DFT results

When a (100) slab of HfVW (Imma, orthorhombic) is calculated with r²SCAN, the surface energy σ is 2.87 J m-2.
We ran the RPA on formation and cohesion (on r²SCAN's orbitals) on niobium gallium carbide MAX phase and found that its E_coh (RPA) is 6.56 eV/atom and its formation energy in the random phase approximation is -0.626 eV/atom.
We ran r²SCAN on Th₂C₂Bi (C2/c, monoclinic) and found that its net spin moment is 0.00 Bohr magnetons per atom.
When FeCo₁₀B₃ (Fm3̄m, cubic) is calculated with r²SCAN, the bulk modulus is 225 GPa.
We ran r²SCAN on Cr₃Ir₇ (Amm2, orthorhombic) and found that its bulk modulus is 284 GPa.
When the (001) surface of CuScSe2 (C2/m) is calculated with r²SCAN+rVV10, the E_vac − E_VBM is 4.85 eV.
We ran r²SCAN on Fe₅Ir (P6̄2m, hexagonal) and found that its formation energy per atom is 0.07 eV/atom.
We ran r²SCAN+U on lithium hexafluorovanadate(III) (Li₃VF₆) (Pna2₁, orthorhombic) and found that its G is 29 GPa and its Young's modulus of elasticity is 74 GPa.